Computed values

## RuO₄ on O/Ru(0001) at an O precoverage of 9.8 atoms/nm², 1.02 nm² of surface per periodic cell
rev-vdW-DF2 results
shortest Ru-Ru bond length at the adsorbate/surface interface: 2.94 angstrom
minimum bond length from adsorbed-species oxygen to surface ruthenium: 1.97 angstrom
d_max(Ru-O) within the adsorbate: 1.95 angstrom